Simulation summary

Formula  Case  Functional  Remark  Removal energy at the easiest site found, with any ligands taken from the surface [eV]
OH-bearing a-Ta2O5 + 3.1 HCl(ads)/nm² in a rearranged geometry  removal of one surface atom as H2O(g), cell area 1.27 nm²  rev-vdW-DF2//r2SCAN+rVV10  not checked against measurements; an upper bound; one patch of a glass that a learned potential made; the starting surface has a lower form  0.76